{"compound": "amorphous multicomponent oxide with In, Ga and Zn cations in a mole ratio of 1:3:2", "system": "non-defective cell, melt-quench realization 8", "method": "LAK ΔSCF on r²SCAN geometries", "remark": "such values missed their lab check; a learned potential made the glass", "mean O 1s − In 3d core-level binding energy difference minus that of crystalline In2O3 [eV]": 0.34, "change in the average O 1s − Ga 2p binding energy difference relative to crystalline β-Ga2O3 [eV]": -0.09, "mean O 1s − Zn 2p core-level binding energy difference minus that of crystalline ZnO [eV]": -0.25}
{"compound": "amorphous indium gallium oxide with an atomic In:Ga ratio of 2:1", "system": "pristine structure", "method": "HSE06 ΔSCF on r²SCAN geometries", "remark": "such values missed their lab check; a learned potential made the glass", "Δ⟨BE(O 1s) − BE(In 3d)⟩ vs crystalline In2O3, max over 8 quenched samples [eV]": 0.07, "1σ dispersion over 8 quenched configurations of the change in the site-averaged BE difference, O 1s minus In 3d [eV]": 0.06}